DFT results

tetragonal ErZnAsO(103) surface [P4/nmm, tetragonal] was studied in DFT (r2SCAN) (remark: may be polar), where its surface energy equals 1.0 J/m².
The (12-30) surface of Sr3IrN3 [P63/m] was studied in DFT (r2SCAN), where its surface energy equals 0.7 J/m².
triclinic SbPS4(01-3) surface [P-1, triclinic] was studied in r2SCAN+rVV10, where its surface energy equals 0.1 J/m².
tetragonal MgGa(100) surface [I4_1/a, tetragonal] was studied in DFT (PBEsol), where its surface energy equals 0.7 J/m².
orthorhombic LiAlTiO4(001) surface [Imma, orthorhombic] was studied in DFT (r2SCAN), where its surface energy equals 1.3 J/m².
cubic Fe2TiAl(100) surface [Fm-3m, cubic] was studied in DFT (r2SCAN), where its surface energy equals 2.1 J/m².
cubic Ti4Zn2O(100) surface [Fd-3m, cubic] was studied in DFT (r2SCAN), where its surface energy equals 1.9 J/m².
Within DFT (r2SCAN), tetragonal Al2SiTe(110) surface [I-42d, tetragonal] is found to have a surface energy of 0.7 J/m².
hexagonal ZrTi3(10-11) surface [P6_3/mmc, hexagonal] was studied in DFT (r2SCAN), where its surface energy equals 2.1 J/m².
Within r2SCAN+rVV10, monoclinic POBr2F(11-1) surface [P2_1/c, monoclinic] (remark: perhaps lowered by a distortion) is found to have a surface energy of 0.1 J/m².
hexagonal Zr5NiSb3(21-30) surface [P6_3/mcm, hexagonal] (no spin) was studied in DFT (r2SCAN), where its surface energy equals 1.4 J/m².
tetragonal Ca2MnF6(100) surface [P4_2/mnm, tetragonal] was studied in r2SCAN+U, where its surface energy equals 0.7 J/m².